First-principles data

Q: What does DFT-r2SCAN give for the (100) surface of Pb4SnSSe4 (I4/m, no. 87) (9.5 Å film)?
A: The ionisation energy is 4.73 eV.

Q: What does vdW-DF3-opt1 give for a nanosheet of Li2TeCl6 (P-31m, no. 162) (3 layers)?
A: The ionisation energy is 7.36 eV.

Task: estimate the DFT-PBEsol result for the (11-20) surface of GaAl3N3As (P3m1) (4.9 Å film).
Answer: ionisation energy 4.80 eV

Q: What does DFT-PBEsol give for the (010) surface of Sc3AsTe3 (P21/m) (7.9 Å film)?
A: The ionisation energy is 4.92 eV.

Task: estimate the DFT-PBEsol result for the (100) surface of SrAc2S2H4 (I4/mmm, no. 139) (8.3 Å film).
Answer: ionisation energy 3.82 eV

Q: What does DFT-PBEsol give for the (11-20) surface of ThCu2P2 (P-3m1, no. 164) (5.9 Å film)?
A: The ionisation energy is 3.75 eV.

Q: What does DFT-r2SCAN give for the (010) surface of Bi5Sb7 (Cm, no. 8) (19.9 Å film)?
A: The ionisation energy is 4.55 eV.

Task: estimate the DFT-r2SCAN result for the (010) surface of Rb2AuCuTe2 (C2/m, no. 12) (8.1 Å film).
Answer: ionisation energy 3.06 eV

Q: What does HISS+SOC give for the (100) surface of Li4CuNBr2 (Immm, no. 71) (9.1 Å film)?
A: The ionisation energy is 3.94 eV.

Task: estimate the HLE17 result for the (010) surface of Sc2Zr2O7 (C2/m, no. 12) (13.3 Å film).
Answer: ionisation energy 8.33 eV

Q: What does DFT (LDA) give for the (010) surface of Be2ZnSe3 (Cc, no. 9) (5.6 Å film)?
A: The ionisation energy is 6.12 eV.

Task: estimate the DFT-PBEsol result for the (11-20) surface of MgCdSSe (P3m1, no. 156) (8.3 Å film).
Answer: ionisation energy 6.24 eV

Task: estimate the DFT-r2SCAN result for the (11-20) surface of BaPbF6 (R-3, no. 148) (3.7 Å film).
Answer: ionisation energy 9.52 eV

Q: What does DFT (LDA) give for a sheet of HfPt2S6 (R-3) (2 layers)?
A: The ionisation energy is 6.27 eV.

Q: What does DFT-PBEsol give for Zn at the Hg position in a sheet of CdHgTe2 (1 in 8)?
A: The ionisation energy is 5.45 eV.

Task: estimate the DFT-HSE06 result for the (100) surface of CsVSSe2 (P-1, no. 2) (10.9 Å film) (remark: doubtful: this k-mesh is coarse for a metal).
Answer: ionisation energy 4.39 eV

Q: What does HISS give for the (010) surface of MgCN2 (Pnma, no. 62) (6.5 Å film)?
A: The ionisation energy is 7.02 eV.

Q: What does DFT-HSE06 give for the (110) surface of NaBa2RuO6 (Fm-3m) (11.6 Å film)?
A: The ionisation energy is 5.82 eV.

Q: What does DFT-PBEsol give for the (11-20) surface of Sc4C2SbTe (P-6m2, no. 187) (6.9 Å film)?
A: The ionisation energy is 3.84 eV.

Q: What does r²SCAN+D3(BJ)-ATM give for the (100) surface of ZnO (Pnma, no. 62) (19.8 Å film)?
A: The ionisation energy is 6.06 eV.
In the lab, ZnO (P63mc) shows an ionisation energy of 7.92 eV.

Q: What does DFT-HSE06 give for the (001) surface of CaCrO3 (Pnma) (5.2 Å film) (remark: not the ground state)?
A: The ionisation energy is 6.36 eV.

Task: estimate the HISS result for the (111) surface of Li2PtH6 (Fm-3m, no. 225) (3.8 Å film).
Answer: ionisation energy 7.33 eV

Q: What does DFT-PBEsol give for the (100) surface of In2Al3P5 (C2) (8.9 Å film)?
A: The ionisation energy is 4.67 eV.

Task: estimate the DFT-r2SCAN result for the (010) surface of BaCuBiSe3 (P21/m) (6.2 Å film).
Answer: ionisation energy 4.31 eV